Calculated properties

a (110)-oriented WPd4Au surface in Pmmm, orthorhombic (4.5 Å thin film) was studied in r2SCAN meta-GGA (remark: doubtful: the average over energy may be far from the value at the Fermi level itself, and can even change the other way), where its DOS within ~0.2 eV of E_F equals 0.581 states/eV per atom.
a (10-10)-oriented TaCo surface in P63/mmc, hexagonal (8.6 Å thin film) was studied in mBEEF (remark: doubtful: it includes the strain energy of another functional's geometry), where its E_surf equals 2.87 J/m^2.